Computed values

Y<sub>2</sub>MnSe<sub>4</sub> in Fd-3m | HSE06 | theoretical least direct gap 2.09 eV | theoretical band gap with spin-orbit coupling 1.99 eV | density 4.66 g/cm³ | energy above competing phases 9 meV/atom
CaAs<sub>2</sub> in Pna2<sub>1</sub> | r²SCAN | volume 30 Å³/atom
alpha-Ga4GeO8 in C2/m | G₀W₀@r2SCAN (with r2SCAN's spin-orbit coupling added) | theoretical least direct gap by G0W0 with spin-orbit coupling 5.03 eV | theoretical excess of the least direct gap over the band gap by G0W0 with spin-orbit coupling 0.03 eV
LiGaSnSe4 in I-4 | r2SCAN+rVV10 | energy of formation -0.8 eV/atom
Li<sub>2</sub>CaSiO<sub>4</sub> in I-42m | r²SCAN | density 2.97 g/cm³ | energy above competing phases -19 meV/atom | cohesive energy 5.57 eV/atom
CaFe<sub>4</sub>B<sub>4</sub> in P4<sub>2</sub>/n | r²SCAN | largest atomic moment 1.82 μB | magnetisation 0.00 T | size of the spin polarisation at Fermi level 0.00 % | lead of parallel spins over the best other order -99 meV per magnetic atom
CrVO3 in R-3 | r2SCAN+U | bulk modulus 229 GPa
ordered Cd<sub>0.5</sub>Zn<sub>0.5</sub>S in P-4m2 | G₀W₀@r2SCAN | theoretical excess of the least direct gap over the band gap by G0W0, before the exciton 0.00 eV